gaseous ZnFBr, name: bromofluorozinc
functional: ωB97M-V//ωB97X-D3(BJ)
Zn 4s weight in the excess-electron MO of the relaxed anion: 57 %
Br 4p weight in the excess-electron MO of the relaxed anion: 15 %
F 2p weight in the excess-electron MO of the relaxed anion: 6 %
portion of the geometry-optimised anion's extra-electron orbital falling outside the shells occupied in the free atoms: 18 %
excess-electron orbital RMS radius (optimised anion): 2.1 Å

gaseous ZnMe(SiCl3), name: methyl(trichlorosilyl)zinc
functional: ωB97M-V//ωB97X-D3(BJ)
Zn 4s weight in the excess-electron MO of the relaxed anion: 35 %
Si 3p weight in the excess-electron MO of the relaxed anion: 11 %
Si 3s weight in the excess-electron MO of the relaxed anion: 9 %
C 2p weight in the excess-electron MO of the relaxed anion: 8 %
Cl 3p weight in the excess-electron MO of the relaxed anion: 6 %
portion of the geometry-optimised anion's extra-electron orbital falling outside the shells occupied in the free atoms: 26 %

gaseous Zn(SiMe3), name: (trimethylsilyl)zinc
functional: ωB97M-V//ωB97X-D3(BJ)
Zn 4s weight in the excess-electron MO of the relaxed anion: 37 %
Si 3p weight in the excess-electron MO of the relaxed anion: 24 %
Si 3s weight in the excess-electron MO of the relaxed anion: 14 %
H 1s weight in the excess-electron MO of the relaxed anion: 4 %
portion of the geometry-optimised anion's extra-electron orbital falling outside the shells occupied in the free atoms: 18 %
excess-electron orbital RMS radius (optimised anion): 2.6 Å

gaseous Zn(OH)2, name: dihydroxozinc
functional: ωB97M-V//ωB97X-D3(BJ)
Zn 4s weight in the excess-electron MO of the relaxed anion: 53 %
O 2p weight in the excess-electron MO of the relaxed anion: 15 %
portion of the geometry-optimised anion's extra-electron orbital falling outside the shells occupied in the free atoms: 27 %
excess-electron orbital RMS radius (optimised anion): 2.2 Å

gaseous ZnEt(NCO), name: ethyl(isocyanato)zinc
functional: ωB97M-V//ωB97X-D3(BJ)
Zn 4s weight in the excess-electron MO of the relaxed anion: 46 %
C 2p weight in the excess-electron MO of the relaxed anion: 14 %
C 2s weight in the excess-electron MO of the relaxed anion: 5 %
portion of the geometry-optimised anion's extra-electron orbital falling outside the shells occupied in the free atoms: 28 %
excess-electron orbital RMS radius (optimised anion): 2.3 Å